We ran PBE+D3(BJ) on BiSbSeTe$_{2}$ (#160) (under biaxial strain of +2.4% in the (0001) plane) and found that its (0001) out-of-plane strain is -2.672 %.
When Zr$_{2}$TiC (#194) (under biaxial strain of +0.8% in the (0001) plane) is calculated with GGA-PBEsol, the (0001) out-of-plane strain is -0.551 %.
We ran GGA-PBE on ordered InGa$_{0.5}$Al$_{0.5}$O$_{3}$ (#146) (under biaxial strain of +0.8% in the (0001) plane) and found that its (0001) out-of-plane strain is -0.641 %.
When Ti$_{4}$AlN$_{3}$ (#194) (under biaxial strain of -1% in the (0001) plane) is calculated with GGA-PBEsol, the (0001) out-of-plane strain is 0.623 %.
We ran rev-vdW-DF2 on WMoSeTe3 (P3m1) (-1% biaxial strain in the (0001) plane) and found that its (0001) out-of-plane strain is 0.477 %.
We ran GGA-PBEsol on lonsdaleite Ge (under biaxial strain of +1.2% in the (0001) plane) and found that its (0001) out-of-plane strain is -0.401 %.
We ran GGA-PBE on CdZn$_{5}$O$_{6}$ (#156) (under biaxial strain of -1% in the (0001) plane) and found that its (0001) out-of-plane strain is 0.894 %.
When GaAl (P-3m1) (+1.2% biaxial strain in the (0001) plane) is calculated with GGA-PBE, the (0001) out-of-plane strain is -0.684 %.
We ran rev-vdW-DF2 on 1T-PtS2 (P-3m1) (-3.6% biaxial strain in the (0001) plane) and found that its (0001) out-of-plane strain is 9.103 %.
We ran GGA-PBEsol on MnFeGe (P63/mmc) (-0.5% biaxial strain in the (0001) plane) and found that its (0001) out-of-plane strain is 0.244 %.
We ran GGA-PBE on 4H-SiC (under biaxial strain of +0.75% in the (0001) plane) and found that its (0001) out-of-plane strain is -0.139 %.
We ran GGA-PBE on ordered Ge$_{0.5}$Si$_{0.5}$O$_{2}$ (#173) (under biaxial strain of -3% in the (0001) plane) and found that its (0001) out-of-plane strain is 0.959 %.
We ran PBE+D3(BJ) on cinnabar-type HgSe (under biaxial strain of +1% in the (0001) plane) and found that its (0001) out-of-plane strain is -0.835 %.
We ran DFT-LDA on pyrargyrite Ag$_{3}$SbS$_{3}$ (under biaxial strain of +2.4% in the (0001) plane) and found that its (0001) out-of-plane strain is -4.315 %.
We ran DFT-LDA on Ti$_{2}$Nb$_{3}$N$_{5}$ (#187) (under biaxial strain of +0.8% in the (0001) plane) and found that its (0001) out-of-plane strain is -0.256 %.
When ZrMoN2 (P-6m2) (+0.5% biaxial strain in the (0001) plane) is calculated with GGA-PBEsol, the (0001) out-of-plane strain is -0.235 %.
When rhombohedral Bi2Se3 (R-3m) (+1% biaxial strain in the (0001) plane) is calculated with PBE+D3(BJ), the (0001) out-of-plane strain is -1.118 %.
When ordered ScGa$_{0.5}$Al$_{0.5}$O$_{3}$ (#187) (under biaxial strain of -1% in the (0001) plane) is calculated with DFT-LDA, the (0001) out-of-plane strain is 0.978 %.
We ran PBE+D3(BJ) on TiAsCl (#156) (under biaxial strain of +3% in the (0001) plane) and found that its (0001) out-of-plane strain is -1.370 %.
When Pd$_{6}$GeSi$_{2}$ (#189) (under biaxial strain of +1% in the (0001) plane) is calculated with r²SCAN, the (0001) out-of-plane strain is -1.881 %.
When WMoN2 (P63/mmc) (+1.5% biaxial strain in the (0001) plane) is calculated with GGA-PBE, the (0001) out-of-plane strain is -0.874 %.
We ran PBE+D3(BJ) on InVP2I2 (P-6m2) (+0.5% biaxial strain in the (0001) plane) and found that its (0001) out-of-plane strain is -0.119 %.
When ordered NiGe$_{0.25}$Si$_{0.75}$ (#146) (under biaxial strain of +1.5% in the (0001) plane) is calculated with GGA-PBEsol, the (0001) out-of-plane strain is -1.613 %.
We ran r²SCAN+D3(BJ) on PbHgTe$_{2}$ (#160) (under biaxial strain of +3.6% in the (0001) plane) and found that its (0001) out-of-plane strain is -3.484 %.
We ran PBE+D3(BJ) on ReMo2WSe8 (#187) (biaxial ε∥ = +1%, (0001) plane) and found that its (0001) out-of-plane strain is -0.513 %.
When ordered Mg$_{0.5}$Cd$_{0.5}$SnO$_{3}$ (#146) (under biaxial strain of -2% in the (0001) plane) is calculated with GGA-PBEsol, the (0001) out-of-plane strain is 1.885 %.
When AuAlAsI (#160) (under biaxial strain of -0.8% in the (0001) plane) is calculated with GGA-PBE, the (0001) out-of-plane strain is 0.541 %.
When InSbSe$_{2}$Te (#160) (under biaxial strain of -1% in the (0001) plane) is calculated with PBE+D3(BJ), the (0001) out-of-plane strain is 1.164 %.
When WC (#186) (under biaxial strain of +2% in the (0001) plane) is calculated with r²SCAN, the (0001) out-of-plane strain is -2.528 %.
When VSiC$_{2}$ (#156) (under biaxial strain of +0.8% in the (0001) plane) is calculated with GGA-PBEsol, the (0001) out-of-plane strain is -0.610 %.
We ran PBE+D3(BJ) on WMoSe4 (P-3m1) (+4.5% biaxial strain in the (0001) plane) and found that its (0001) out-of-plane strain is -1.673 %.
When HfSSe (P3m1) (+0.5% biaxial strain in the (0001) plane) is calculated with PBE+D3(BJ), the (0001) out-of-plane strain is -0.198 %.